{"compound": "thermal ALD of TiAl on Al-terminated γ-TiAl(110) from Ti(N(CH3)2)4, then Al(CH3CH(CH2)CH3)3", "system": "doses: 10 Pa for 2 s then 100 Pa for 10 s, with 5 s purges", "method": "a mean-field microkinetic model on optB88-vdW//rev-vdW-DF2 (worse than guessing on published processes)", "remark": "this model missed its lab check; the model has no sink for the precursor's carbon, so any that stays limits growth; saturation is unsure, as dense layers rebuild the surface; growth, off the film's composition, with solid AlN favoured; the co-reactant alone keeps depositing its own metal", "net Ti growth per cycle (200 °C) [atoms/nm²]": 0.32}